O-site Cl dopant in a-InGaZnO<sub>4</sub>, oxygen position formerly bound to one gallium (1.82 Å) and two indium atoms (2.10, 2.11 Å) by HSE06 (relaxed in HSE06) (remark: a learned potential made the glass; not checked against measurements; one site in one model) → reaction energy for filling the oxygen vacancy with ½Cl<sub>2</sub> (charge state 0 → +1, Fermi level at the CBM, negative if favorable) -2.33 eV, reaction energy for filling the oxygen vacancy with ½Cl<sub>2</sub> (charge state +2 → +1, Fermi level at the CBM, negative if favorable) -2.68 eV